Simulation summary

When the band of the Si-O stretch of OH bonded to Si (mixed with the motion of the slab's own bonds; the lower in wavenumber of 2 such; 4 modes per cell) at the reacting site before the step O-H* + Si(nPr)(OMe)3 → O-Si(OMe)3* + C3H8 on amorphous SiO2 with 4.1 OH per nm² (1.5 nm² cell) is calculated with rev-vdW-DF2 (remark: such values missed their lab check in r2SCAN+rVV10; one small patch, and a learned potential made the glass), the intensity-weighted ⟨ν̃_harm⟩ is 935 1/cm.